Calculated properties

r2SCAN run on Cd5OS4 (I-4m2) finished: volume per atom = 23 Å^3/atom
r2SCAN+D3(BJ) run on HfZr3SeTe7 (Pm) finished: density of states within about 0.4 eV of the Fermi energy = 0.218 states/eV per atom